| Formula | Case | Theory | Remark | Result |
|---|---|---|---|---|
| dissociation of C2H2* into CHC* and H* on the Si-terminated TiSi(210) surface (lattice parameters b < c < a) | - | harmonic transition-state theory on r²SCAN+rVV10//rev-vdW-DF2 | the same calculation in rev-vdW-DF2 missed its lab check on barriers | decadic logarithm of the forward rate coefficient in s⁻¹ at 200 °C -0.7; decadic logarithm of the forward rate coefficient in s⁻¹ at 300 °C 1.8; decadic logarithm of the forward rate coefficient in s⁻¹ at 400 °C 3.6; log10 kb (s⁻¹ per site, unit coverages) at 300 °C 6.4; log10 of the reactive uptake coefficient per gas-surface collision at T = 300 °C 0.0 |
| bond-breaking step NH3* → NH2* + hydrogen adatom on molybdenum (110) with a preadsorbed CO density of 7.1 nm⁻² | 1.12 nm² cell | harmonic transition-state theory on optB88-vdW//rev-vdW-DF2 | the same calculation in rev-vdW-DF2 missed its lab check on clean surfaces' barriers; the layer rearranges into a higher form than its reference, and a lower one may exist | decadic logarithm of the forward rate coefficient in s⁻¹ at 200 °C 1.8; decadic logarithm of the forward rate coefficient in s⁻¹ at 300 °C 3.6; decadic logarithm of the forward rate coefficient in s⁻¹ at 400 °C 5.0; log10 kb (s⁻¹ per site, unit coverages) at 300 °C -0.1 |
| the reaction WCl2* → WCl* + Cl* on Si-terminated tetragonal WSi2(112) | - | harmonic transition-state theory on RPBE//rev-vdW-DF2 | - | decadic logarithm of the forward rate coefficient in s⁻¹ at 200 °C 12.8; decadic logarithm of the forward rate coefficient in s⁻¹ at 300 °C 12.7; decadic logarithm of the forward rate coefficient in s⁻¹ at 400 °C 12.7; log10 kb (s⁻¹ per site, unit coverages) at 300 °C 7.6 |
| reaction RhCp(CO)2* + H* → Rh(CO)2* + CpH* on Rh(211) | - | harmonic transition-state theory on RPBE//rev-vdW-DF2 | a bond is so stretched that an adsorbate may be little more than its pieces; the saddle is only one stage's, and another may be higher; DFT didn't follow the whole path | base-10 logarithm of the per-site forward rate constant in s⁻¹ at 200 °C and unit coverages 3.4; base-10 logarithm of the per-site forward rate constant in s⁻¹ at 300 °C and unit coverages 5.0; base-10 logarithm of the per-site forward rate constant in s⁻¹ at 400 °C and unit coverages 6.2 |